{"formula": "amorphous Al2O3 with 7.2 OH per nm²", "case": "reaction triazole → C2H2N3* + H* (by N-H scission; triazole = 1,2,4-triazole), 1.11 nm² cell", "xc": "rev-vdW-DF2//r²SCAN+rVV10", "remark": "not checked against measurements; one patch of a glass that a learned potential made; other bonds change too; the slab has a lower form", "ΔE, separated reactants → adsorbed products [eV]": -0.94}
{"formula": "CH2CHN* → CHCHN* + H* on Al/Ni-terminated NiAl(110)", "xc": "optB88-vdW//rev-vdW-DF2", "remark": "not checked against measurements", "reaction energy relative to isolated adsorbed species, without coadsorbate interactions [eV]": 0.31}
{"formula": "loss of one F atom from adsorbed Mo(C2H5)F to the Mo(110) surface, leaving Mo(C2H5)* and F*", "xc": "r²SCAN+rVV10//rev-vdW-DF2", "remark": "this method puts whole depositions too far uphill", "reaction energy relative to isolated adsorbed species, without coadsorbate interactions [eV]": 0.50}
{"formula": "the reaction CCHCHCHCHC* → CCHCHCHCC* + H* on Ir(111) precovered with 5.8 O per nm²", "case": "1.03 nm² cell", "xc": "rev-vdW-DF2", "remark": "not checked against measurements", "reaction energy relative to isolated adsorbed species, without coadsorbate interactions [eV]": 0.40}
{"formula": "bare Cu(111) surface", "case": "reaction [C6H6N]* + TaCl5 → Cl* + [C6H6N]TaCl4 at a full inhibitor layer of aniline (bound by aniline → C6H6N* + ½ H2; 5.4 per nm²), less one molecule per cell,, slab cell with a surface area of 1.48 nm²", "xc": "optB88-vdW//r²SCAN+rVV10", "remark": "not checked against measurements", "reaction energy between isolated reactants and isolated products [eV]": -0.67}
{"formula": "elementary step CHNH* → HCN* + H* on the Si-terminated (210) surface of HfSi (cell with b < c < a)", "xc": "optB88-vdW//rev-vdW-DF2", "remark": "not checked against measurements", "reaction energy relative to isolated adsorbed species, without coadsorbate interactions [eV]": 0.28}
{"formula": "reaction Ta(N(CH3)2)4* → Ta(N(CH3)2)3* + N(CH3)2* on N-terminated ε-TaN(10-11)", "xc": "r²SCAN+rVV10//rev-vdW-DF2", "remark": "this method puts whole depositions too far uphill", "reaction energy relative to isolated adsorbed species, without coadsorbate interactions [eV]": -1.59}
{"formula": "dissociation step *CCHC(C)O → *CHC + *CCO on the (10-11) facet of Ru", "xc": "optB88-vdW//rev-vdW-DF2", "remark": "not checked against measurements", "reaction energy relative to isolated adsorbed species, without coadsorbate interactions [eV]": -0.35}
{"formula": "Ta(CH3NCH2)* dissociation to Ta* + CH3NCH2* over Si-terminated TaSi2(10-12)", "xc": "rev-vdW-DF2", "remark": "this method puts whole depositions too far uphill", "reaction energy relative to isolated adsorbed species, without coadsorbate interactions [eV]": 0.74}
{"formula": "non-crystalline HfO2 with 6.7 surface OH groups per square nanometer", "case": "reaction O-H* + HfCl4 → O-HfCl3* + HCl at a full inhibitor layer of pyrrole (bound by pyrrole + OH* → C4H4N* + H2O; 3.3 per nm²), slab cell with a surface area of 1.19 nm²", "xc": "rev-vdW-DF2//r²SCAN+rVV10", "remark": "not checked against measurements; one patch of a glass that a learned potential made", "reaction energy between isolated reactants and isolated products [eV]": -0.05}
{"formula": "H-terminated Si(100)-(2×1), one H per surface dimer atom", "case": "reaction Si-H* + Hf(MeCp)2Me2 → Si-Me* + HfH(MeCp)2Me (Hf(MeCp)2Me2 = dimethylbis(methylcyclopentadienyl)hafnium), slab cell with a surface area of 1.18 nm²", "xc": "rev-vdW-DF2//r²SCAN+rVV10", "remark": "not checked against measurements", "ΔE, separated reactants → adsorbed products [eV]": -0.65, "reaction energy between isolated reactants and isolated products [eV]": -0.18, "product desorption energy [eV]": 0.47}
{"formula": "bare W(110) surface", "case": "reaction [C3H7O]* + Mo(CO)6 → [C3H7O]Mo(CO)5* + CO at a full inhibitor layer of isopropanol (bound by iPrOH → C3H7O* + ½ H2; 4.0 per nm²), less one molecule per cell,, slab cell with a surface area of 1.48 nm²", "xc": "r²SCAN+rVV10", "remark": "not checked against measurements; other bonds change too", "ΔE, separated reactants → adsorbed products [eV]": -3.49, "reaction energy between isolated reactants and isolated products [eV]": -3.38}
{"formula": "the reaction AlH2(Me-amd)* → AlH(Me-amd)* + H* on Al/Ir-terminated IrAl(110)", "case": "Me-amd: N,N'-dimethylacetamidinate", "xc": "optB88-vdW//rev-vdW-DF2", "remark": "this method puts whole depositions too far uphill; a bond is so stretched that an adsorbate may be little more than its pieces", "reaction energy relative to isolated adsorbed species, without coadsorbate interactions [eV]": -0.16}
{"formula": "bond cleavage in MoO2(NH)* yielding MoO(NH)* and O* on the Mo/N-terminated (001) facet of β-phase Mo2N", "xc": "rev-vdW-DF2", "remark": "this method puts whole depositions too far uphill", "reaction energy relative to isolated adsorbed species, without coadsorbate interactions [eV]": 0.17}
{"formula": "reaction cyclo[CH(SiH2)CHCHCHCH]* → cyclo[CH(SiH)CHCHCHCH]* + H* on Si-terminated CoSi2(111)", "xc": "RPBE//rev-vdW-DF2", "remark": "not checked against measurements", "reaction energy relative to isolated adsorbed species, without coadsorbate interactions [eV]": -0.63}
{"formula": "amorphous SiO2 with 4.1 OH per nm²", "case": "reaction O-H* + MoO2Br2 → O-MoO2Br* + HBr at a full inhibitor layer of bis(dimethylamino)dimethylsilane (bound by SiMe2(NMe2)2 + H* → SiC4H12N* + C2H7N; 2.1 per nm²), less one molecule per cell,, 1.45 nm² cell", "xc": "optB88-vdW//r²SCAN+rVV10", "remark": "not checked against measurements; one patch of a glass that a learned potential made; the reference layer relaxed to a lower form; the slab has a lower form", "ΔE, separated reactants → adsorbed products [eV]": -0.29, "reaction energy between isolated reactants and isolated products [eV]": -0.20}